Formula & Case & Method & Remark & E$_{seg}$,min (from a substitutional site in bulk RuAl, negative if bound) [eV] \\
\hline
Zn substituting for Ru at the Σ3 (111)[1$\bar{1}$0] symmetric tilt grain boundary in RuAl with the CsCl structure & solute concentration at the boundary of 1 atom/0.62 nm² & r2SCAN & not checked against measurements & -0.08 \\